Computed values

With r²SCAN+SOC, we obtain for indium on the gold site (InAu) (6-fold site) in YPdAu₄ intermetallic (space group R3m) (substituted fraction x = 1/16) a density of states within about 0.4 eV of the Fermi level of 0.416 states/eV per atom. Calculations on a neutral Li interstitial in Cd2Zn4S5Se (space group Cm) (36-atom cell, from the pure elements) with DFT-PBEsol yield a formation energy of -0.11 eV.